1. FrLiCl2 [I-4m2]: r2SCAN+rVV10 formation energy from the elements -2.2 eV per atom
2. Gd2CdSe4 [I-42d]: DFT (r2SCAN) formation energy from the elements -1.7 eV per atom
3. CsAu3Te2 [R3m]: hybrid DFT (HSE06) formation energy from the elements -0.5 eV per atom
4. magnesium thioaluminate (MgAl2S4) [Pmn21]: r2SCAN+rVV10 formation energy from the elements -1.4 eV per atom